First-principles data

Formula & Space group & Method & Remark & Alloy formation enthalpy from the Fm-3m parent compounds TaC and TaP [meV atom⁻¹] \\
\hline
Ta4CP3 & Pm-3m & PBE+rVV10L & doubtful: it includes the strain energy of another functional's geometry & 237.0 \\